Relaxed structures from a DFT study of the aqueous cleavage of the Si-H bond of SiH(CH3)2-H (a cluster model of hydrogen-rich SiC or SiCO) by F⁻; 3 further explicit waters

They can include metastable forms and fragments. Learned potentials proposed many of the starting structures.

The reactants' complex (2 C, 1 F, 14 H, 3 O and 1 Si atoms, charge -1, singlet), relaxed in B3LYP-D4 in a continuum of water:
21
pbc="F F F"
C 1.295 1.625 0.366
Si -0.183 1.112 1.394
C -0.025 -0.644 2.018
H -1.43 1.251 0.59
F -0.665 -1.089 -2.06
O -2.531 -1.87 -0.446
O -0.656 1.397 -2.781
O 1.66 -1.878 -1.237
H 2.221 1.57 0.963
H 1.185 2.657 -0.004
H 1.41 0.958 -0.504
H -0.323 2.041 2.555
H 0.063 -1.347 1.174
H -0.903 -0.934 2.618
H 0.873 -0.754 2.648
H -2.129 -1.885 0.434
H -1.799 -1.563 -1.054
H -0.649 0.442 -2.486
H -0.014 1.836 -2.207
H 0.762 -1.565 -1.543
H 1.838 -1.359 -0.439

The products' complex (2 C, 1 F, 14 H, 3 O and 1 Si atoms, charge -1, singlet), relaxed in B3LYP-D4 in a continuum of water:
21
pbc="F F F"
C 1.526 1.127 -0.846
Si 0.454 -0.424 -0.967
C 0.908 -1.87 0.16
H 1.128 0.955 2.699
F 1.424 -1.08 -2.345
O -2.05 2.418 -0.684
O -2.803 -1.467 0.719
O -0.806 0.25 0.26
H 2.539 0.973 -1.249
H 1.612 1.469 0.199
H 1.062 1.952 -1.414
H -0.719 -0.499 -1.892
H 1.009 -1.539 1.207
H 0.107 -2.63 0.141
H 1.844 -2.366 -0.142
H 0.538 0.881 3.175
H -1.365 2.929 -1.141
H -2.384 -2.338 0.777
H -1.568 1.617 -0.328
H -2.044 -0.836 0.554
H -0.412 0.476 1.116

An intermediate (2 C, 1 F, 14 H, 3 O and 1 Si atoms, charge -1, singlet), relaxed in B3LYP-D4 in a continuum of water:
21
pbc="F F F"
C 0.66 0.532 -1.351
Si -0.641 0.828 -0.021
C -2.031 2.03 -0.416
H 0.21 1.782 0.87
F -1.802 -0.722 -1.029
O 1.895 -2.301 0.95
O -0.327 -2.772 -0.694
O 2.217 0.372 1.924
H 1.416 -0.184 -0.99
H 1.183 1.476 -1.575
H 0.232 0.133 -2.282
H -0.856 -0.177 1.055
H -2.718 1.652 -1.187
H -2.618 2.242 0.495
H -1.607 2.988 -0.76
H 1.089 -2.384 0.39
H 1.928 -1.366 1.242
H -0.878 -3.451 -0.277
H -0.938 -1.979 -0.824
H 2.085 0.348 2.885
H 1.5 0.955 1.595

An intermediate (2 C, 1 F, 14 H, 3 O and 1 Si atoms, charge -1, singlet), relaxed in B3LYP-D4 in a continuum of water:
21
pbc="F F F"
C 0.365 1.823 0.313
Si -1.463 1.582 0.467
C -1.963 0.428 1.824
H 0.215 -2.311 0.29
F -1.993 0.92 -0.954
O -0.526 -1.426 -1.918
O 2.096 -0.469 -2.296
O 2.53 -1.49 0.293
H 0.746 2.336 1.213
H 0.881 0.854 0.225
H 0.617 2.438 -0.566
H -2.184 2.877 0.548
H -1.467 -0.549 1.7
H -3.054 0.273 1.838
H -1.661 0.848 2.798
H -0.253 -1.795 -1.013
H -1.104 -0.675 -1.702
H 2.398 -0.786 -1.415
H 1.15 -0.741 -2.296
H 3.094 -2.278 0.334
H 1.576 -1.857 0.315

A reactant or product on its own (2 C, 8 H and 1 Si atoms, singlet), relaxed in B3LYP-D4 in a continuum of water:
11
pbc="F F F"
C -1.147 -0.919 -0.594
Si -0.358 0.607 0.149
C 1.472 0.369 0.459
H -1.038 -1.781 0.085
H -2.223 -0.763 -0.779
H -0.668 -1.176 -1.553
H -0.563 1.769 -0.764
H -1.041 0.948 1.431
H 1.641 -0.469 1.155
H 1.925 1.274 0.895
H 1.999 0.141 -0.483

A reactant or product on its own (2 C, 1 F, 7 H and 1 Si atoms, singlet), relaxed in B3LYP-D4 in a continuum of water:
11
pbc="F F F"
C -1.422 0.544 -0.448
Si 0.297 -0.13 -0.599
C 1.111 -0.476 1.029
F 1.204 1.003 -1.376
H -1.844 0.789 -1.437
H -2.075 -0.206 0.029
H -1.433 1.454 0.175
H 0.34 -1.316 -1.491
H 2.147 -0.826 0.894
H 0.55 -1.261 1.564
H 1.124 0.427 1.661
